DFT results

Calculations on a surface Ru atom (bonded to O and 9 Ru, and to In of the adsorbate; 1.2 Å below the adsorbate-free surface's top heavy atom; one of 3 alike) beside intact adsorbed InMe3 on Ru(0001), with a quarter layer of O in hcp hollows (2×2) (coverage 0.99 per nm²) with PBEsol ΔSCF on r²SCAN+rVV10 geometries (remark: its lab check passed, but had no case like this; at best metastable, as a reacted form is lower) yield a binding energy of the Ru 3d5/2 photoemission line (zero at the Fermi level, calibrated using one measured line) of 280.06 eV and a binding energy offset of the ruthenium 3d5/2 photoemission peak from the substrate's own peak of 0.07 eV.
Calculations on the elementary step CH3CCH* + * → CH3CC* + H* on Ni(111) with harmonic transition-state theory on RPBE//rev-vdW-DF2 yield a decadic logarithm of the forward rate coefficient in s⁻¹ at 200 °C of 3.0, a decadic logarithm of the forward rate coefficient in s⁻¹ at 300 °C of 4.9, a decadic logarithm of the forward rate coefficient in s⁻¹ at 400 °C of 6.2, a log10 of the site-normalized backward rate constant in s⁻¹ at unit coverages, 300 °C of 6.7 and a base-10 logarithm of the reactive sticking coefficient at 300 °C of 0.0.
With r²SCAN ΔSCF on r²SCAN+rVV10 geometries, we obtain for a surface Ta atom (bonded to 5 N, and to O of the adsorbate; 0.6 Å below the adsorbate-free surface's top heavy atom) beside reacted acetic acid (split into C2H3O (on Ta) and OH (on Ta)) on distorted, bare (100) slab of cubic TaN (areal coverage of 0.65 per square nanometer) (remark: its lab check passed, but had no case like this; the thin slab distorts; the surface is metastable, as it has a lower form; the slab is probably too thin, so it may be 0.4 eV off; its calibration, in a metal, may not carry over; other products may be lower) a binding energy of the Ta 4f7/2 photoemission line (zero at the Fermi level, calibrated using one measured line) of 23.89 eV.
With HSE06 (partly with r²SCAN force constants) + T-matrix and Boltzmann transport, we obtain for an iron-on-silicon substitution (FeSi) in beta-Si3N4 (charge state -1, 5 unpaired electrons, free-carrier scattering neglected, defect concentration 1 × 10²⁰ cm⁻³) (remark: the same calculation in r2SCAN missed its lab check on dopants that give free carriers; the defect's scattering is probably a little low; leaves out scattering by the defect's spin or reorientation; this method makes the pure crystal's conductivity far too high) a lattice thermal conductivity perpendicular to the c axis at 300 K of 75.0 W/(m·K) and a lattice thermal conductivity along the c axis at 300 K of 134 W/(m·K).
Calculations on a lanthanum-on-zinc substitution (LaZn) in rhombohedral ZnInGaO4 (R3m, No. 160) (ordered structure, +1 charge state) with PBEsol (remark: its small supercell probably lowers the symmetry) yield a d(La–O) for the 5th nearest O atom of 2.54 Å and a bond-stretching force constant k between La and its 5th closest O atom of 2.1 eV/Å².
Calculations on the aqueous Al(OH)2(H2O)-NHAl(OH)2(H2O) + Cl⁻ reaction (Al–N cleavage, AlN cluster model) (1 M etchant, 3 more waters treated explicitly, bond from the metal to the incoming group forms first) with r²SCAN-D4/SMD//B3LYP-D4 (remark: this method missed its lab check; includes the metal's uptake of water; the metal may hold too few waters; forms with a further bridge, which can be much lower, were left out) yield a ΔG(separated reactants → reactant complex) at 25 °C of -9.5 kJ/mol, an intermediate free energy referenced to the free reactants (bond not yet broken, entering group other than water bonded to the metal, 25 °C) of 5.9 kJ/mol, a ΔG‡(TS2) with respect to the separated reactants for Al–N bond scission at 25 °C of 45.9 kJ/mol and a free energy of the product complex with respect to the isolated reactants at 25 °C of -30.0 kJ/mol.
With transition-state theory on r²SCAN+rVV10 with RPBE's prefactor, we obtain for a single Mo adatom on Co(0001) with Pb in a quarter of its top layer (remark: not checked against measurements; the adatom is metastable, as it's lower once it enters or rearranges the surface; the added element's arrangement is assumed) a k_hop per path along the easiest direction (T = 25 °C) of 0.00013 s⁻¹, a k_hop per path along the easiest direction (T = 100 °C) of 0.25 s⁻¹, a k_hop per path along the easiest direction (T = 250 °C) of 1300 s⁻¹ and a k_hop per path along the easiest direction (T = 400 °C) of 160000 s⁻¹.
Calculations on Cu migration by the vacancy mechanism in Ta2N (P-31m) (on Ta's site, paired with a vacancy of Ta) with optB86b-vdW on r²SCAN geometries (remark: not checked against measurements; activation energies built on it missed their lab check) yield an in-plane migration barrier, (001) plane of 3.21 eV, an upper bound on the barrier to 3D long-range migration, E_m of 3.33 eV and a highest transition-state energy among the impurity hops, referenced to the ground-state impurity–vacancy complex of 3.10 eV.
With HSE06 on r²SCAN geometries, we obtain for the recoil ejection of Br from the surface of initially clean Si(100)-p(2×2) (asymmetric dimers) with 5.1 HBr/nm² added (topmost Br, bonded to 1 surface Si atom, initial velocity along the outward normal, 1.18 nm² supercell, T = 0 K) (remark: the same calculation in r2SCAN missed its lab check on differences between elements' cohesive energies) an unrelaxed removal energy of neutral Br (all atoms fixed) of 3.62 eV.
With PBE0-D3(BJ), we obtain for the gas-phase reaction AlHI2 → AlI2 + H (remark: not checked against measurements) a bond dissociation enthalpy, ΔH_298 of 313.5 kJ/mol and a molar reaction entropy Δ_rS_m at 298 K and 1 bar of 115 J/(mol K).
Calculations on PH3 adsorbed on Ru/Si-terminated CsCl-type RuSi(110) with optB88-vdW//rev-vdW-DF2 (remark: the same calculation in rev-vdW-DF2 missed its lab check on binding energies; some starts fell apart, so it may be short-lived) yield a Gibbs free energy change on adsorption (harmonic) at 200 °C and 10 Pa of -0.23 eV, a Gibbs free energy change on adsorption (harmonic) at 300 °C and 10 Pa of -0.01 eV and a Gibbs free energy change on adsorption (harmonic) at 400 °C and 10 Pa of 0.22 eV.
Calculations on Mo substituted at the Zr position in non-crystalline Ru50Zr50 (average over sites) with PBEsol on r²SCAN geometries (remark: not checked against measurements; a learned potential made the glass; only 1 site gave a value; sites were chosen for an easy hop of the host's atom) yield a solute–vacancy binding energy for an adjacent Zr vacancy (positive = attraction) of -0.14 eV and a jump barrier into an adjacent zirconium vacancy of 0.62 eV.
With r2SCAN, we obtain for As on O's site in alpha-Al2O3 (R-3c) (in its lowest form at each charge) (remark: not checked against measurements) a relaxation volume ΔV_rel of the +1 charge state, Fermi energy at the valence band edge of 19.7 Å^3, a relaxation volume in charge state +1 with the Fermi level at the conduction band minimum of 27.6 Å^3, a linear strain dependence of the formation energy under in-plane biaxial tension on (001), defect charge +1, Fermi level pinned at the valence band edge of -503 meV/%, a dE_f/dε for uniaxial stress ∥ [100] (ε > 0 in tension, q = +1, E_F = E_VBM, min. over orientations) of -224 meV/% and a maximum strain derivative of the defect formation energy over orientations, uniaxial tension along [100], charge state +1, Fermi level at the VBM of -95 meV/%.
With r²SCAN-D4//ωB97X-D3(BJ), we obtain for gaseous MnO2Cl (name: chlorodioxomanganese) (remark: the singlet is spin-contaminated, so the true gap is probably about twice this; a ground state's spin is unsure) a ΔE(triplet → singlet) excluding zero-point energy of 0.21 eV.
Calculations on MoI2 on N/Mo(110) at an N precoverage of 10.7 atoms/nm² (1.12 nm² of surface per periodic cell) with r²SCAN+rVV10//rev-vdW-DF2 (remark: the same calculation in rev-vdW-DF2 missed its lab check on clean surfaces; the surface itself rearranges; the layer has a lower arrangement that the search missed) yield a ΔE_f (vs. Mo(s), HI(g), H2(g)) of -3.46 eV.
With ωB97M-V//ωB97X-D3(BJ), we obtain for the gas-phase dissociative ionization e⁻ + AlMeF2 → AlF2 + CH3⁺ + 2 e⁻ (remark: not checked against measurements) a thermodynamic threshold energy at 0 K of 13.46 eV.